{"compound": "Ni2Cu7", "space_group": "P-31m, trigonal", "method": "DFT-LDA", "density of states within about 0.2 eV of the Fermi energy [states/eV per atom]": 0.520}
{"compound": "Ba2PtAl", "space_group": "R3m, rhombohedral", "method": "GGA-PBEsol", "density of states within about 0.2 eV of the Fermi energy [states/eV per atom]": 1.057}
{"compound": "nickel monosilicide (NiSi)", "system": "(001) thin film, ca. 11 Å thick, outermost nickel exchanged for iridium", "method": "DFT-LDA", "density of states within about 0.2 eV of the Fermi energy [states/eV per atom]": 0.364}
{"compound": "Ru3Ir2Co", "space_group": "P-3m1, trigonal", "system": "(10-10) face, t_film = 6.9 Å", "method": "r2SCAN meta-GGA", "density of states within about 0.2 eV of the Fermi energy [states/eV per atom]": 1.171, "spin polarization P close to the Fermi level [%]": -8.82, "maximum site-projected spin moment [μ_B]": 1.969}
{"compound": "SrPdNiAl5", "space_group": "Imm2, orthorhombic", "system": "(100) face, t_film = 10.1 Å", "method": "GGA-PBEsol", "density of states within about 0.2 eV of the Fermi energy [states/eV per atom]": 0.567}
{"compound": "Ta3W2Mo3", "space_group": "Immm, orthorhombic", "system": "(100) face, t_film = 6.4 Å", "method": "BLYP", "remark": "doubtful: the cells may differ in a second way, such as a distortion that only some of them made, so their differences needn't come from the stated change", "density of states within about 0.2 eV of the Fermi energy [states/eV per atom]": 1.179}
{"compound": "MgZnBi", "space_group": "C2/m", "system": "sheet, 1 layer", "method": "DFT-LDA", "density of states within about 0.2 eV of the Fermi energy [states/eV per atom]": 0.213}
{"compound": "MgLaCuGa2", "space_group": "I-4m2, tetragonal", "method": "r2SCAN meta-GGA", "density of states within about 0.2 eV of the Fermi energy [states/eV per atom]": 0.425}
{"compound": "Au4Cu5Zn", "space_group": "C2/m, monoclinic", "system": "(100) face, t_film = 13.4 Å", "method": "HSEsol", "remark": "doubtful", "density of states within about 0.2 eV of the Fermi energy [states/eV per atom]": 0.238}
{"compound": "Cr2CoB2", "space_group": "P4/mbm, tetragonal", "system": "(101) face, t_film = 9.1 Å", "method": "BEEF-vdW", "density of states within about 0.2 eV of the Fermi energy [states/eV per atom]": 0.984, "spin polarization P close to the Fermi level [%]": -5.03, "maximum site-projected spin moment [μ_B]": 3.054}
{"compound": "Hf4In2BN", "space_group": "P-3m1, trigonal", "system": "(10-10) face, t_film = 5.8 Å", "method": "r2SCAN meta-GGA", "density of states within about 0.2 eV of the Fermi energy [states/eV per atom]": 0.717}
{"compound": "TiPd", "space_group": "P4/mmm", "system": "(110) surface, 21.7 Å film", "method": "HISS", "density of states within about 0.2 eV of the Fermi energy [states/eV per atom]": 0.741}
{"compound": "Au2GaSb", "space_group": "I-42d, tetragonal", "system": "(110) face, t_film = 11.2 Å", "method": "optB86b-vdW", "density of states within about 0.2 eV of the Fermi energy [states/eV per atom]": 0.400}
{"compound": "YFe2BSi", "space_group": "I4mm", "system": "(100) surface, 5.6 Å film", "method": "HISS", "density of states within about 0.2 eV of the Fermi energy [states/eV per atom]": 0.234, "maximum site-projected spin moment [μ_B]": 2.899}
{"compound": "Ru4RhAl5", "system": "(110) film, about 9 Å thick ({310} on the underlying cubic axes), with Ga for the outermost Al", "method": "vdW-DF3-opt1", "density of states within about 0.2 eV of the Fermi energy [states/eV per atom]": 0.864}
{"compound": "NiAs-type IrSn", "space_group": "P63/mmc, hexagonal", "system": "(010) face, t_film = 10.3 Å", "method": "r2SCAN meta-GGA", "density of states within about 0.2 eV of the Fermi energy [states/eV per atom]": 0.368}
{"compound": "TiRu2Ge", "space_group": "Fm-3m, cubic", "system": "(110) face, t_film = 4.3 Å", "method": "r2SCAN meta-GGA", "density of states within about 0.2 eV of the Fermi energy [states/eV per atom]": 0.624}
{"compound": "SrPd2Au4", "space_group": "I4/mmm, tetragonal", "system": "(100) face, t_film = 7.0 Å", "method": "r2SCAN+SOC", "remark": "doubtful", "density of states within about 0.2 eV of the Fermi energy [states/eV per atom]": 0.328}
{"compound": "Mg3Zn2Sn", "space_group": "P4/mmm, tetragonal", "system": "(110) face, t_film = 9.4 Å", "method": "r2SCAN+SOC", "density of states within about 0.2 eV of the Fermi energy [states/eV per atom]": 0.333}
{"compound": "SrAg2GaS4", "space_group": "I-42m, tetragonal", "system": "(100) face, t_film = 6.7 Å", "method": "HSE06 hybrid DFT", "density of states within about 0.2 eV of the Fermi energy [states/eV per atom]": 0.382}
{"compound": "Ti3CN2", "space_group": "Cmcm, orthorhombic", "system": "(001) face, t_film = 8.5 Å", "method": "HSE06 hybrid DFT", "density of states within about 0.2 eV of the Fermi energy [states/eV per atom]": 0.238}
{"compound": "SrInP", "system": "(100) thin film, slab thickness of about 7 Å, surface indexed in the ordered cell", "method": "WC", "remark": "doubtful", "density of states within about 0.2 eV of the Fermi energy [states/eV per atom]": 0.405}
{"compound": "L21 ZrCo2Al", "system": "(110) face, t_film = 4.2 Å", "method": "HSE06 hybrid DFT", "density of states within about 0.2 eV of the Fermi energy [states/eV per atom]": 0.504, "spin polarization P close to the Fermi level [%]": -22.58, "maximum site-projected spin moment [μ_B]": 1.505}
{"compound": "MgLaGa2Al", "space_group": "I-4m2, tetragonal", "system": "(100) face, t_film = 10.8 Å", "method": "rev-vdW-DF2", "remark": "doubtful", "density of states within about 0.2 eV of the Fermi energy [states/eV per atom]": 0.424}
{"compound": "PdBr3", "space_group": "C2/m, monoclinic", "system": "nanosheet, layer count 2", "method": "rVV10", "remark": "doubtful: the cells may differ in a second way, such as a distortion that only some of them made, so their differences needn't come from the stated change", "density of states within about 0.2 eV of the Fermi energy [states/eV per atom]": 0.841}
{"compound": "orthorhombic ruthenium diboride", "system": "(100) face, t_film = 5.7 Å", "method": "r2SCAN meta-GGA", "density of states within about 0.2 eV of the Fermi energy [states/eV per atom]": 0.334}
{"compound": "PdAg3", "space_group": "Pmmn, orthorhombic", "system": "(100) face, t_film = 7.0 Å", "method": "HSE06 hybrid DFT", "remark": "doubtful", "density of states within about 0.2 eV of the Fermi energy [states/eV per atom]": 0.257}
{"compound": "Zr2MoCu", "space_group": "P4/mmm", "system": "(110) surface, 9.4 Å film", "method": "r2SCAN meta-GGA", "density of states within about 0.2 eV of the Fermi energy [states/eV per atom]": 0.963}
{"compound": "Pt5Ni", "space_group": "P-62m, hexagonal", "system": "(10-10) face, t_film = 8.1 Å", "method": "r2SCAN meta-GGA", "density of states within about 0.2 eV of the Fermi energy [states/eV per atom]": 0.970, "spin polarization P close to the Fermi level [%]": -51.74, "maximum site-projected spin moment [μ_B]": 1.201}
{"compound": "La3FeGa3Ge2", "space_group": "P-62m, hexagonal", "system": "(10-10) face, t_film = 18.5 Å", "method": "HSE03", "density of states within about 0.2 eV of the Fermi energy [states/eV per atom]": 0.233}
{"compound": "ordered Sc2In0.5Ga0.5N", "space_group": "P-6m2, hexagonal", "system": "(11-20) face, t_film = 4.8 Å", "method": "GGA-PBEsol", "density of states within about 0.2 eV of the Fermi energy [states/eV per atom]": 0.863}
{"compound": "IrRhNi2Al4", "space_group": "R-3m, rhombohedral", "system": "(11-20) face, t_film = 8.3 Å", "method": "r2SCAN meta-GGA", "density of states within about 0.2 eV of the Fermi energy [states/eV per atom]": 0.373}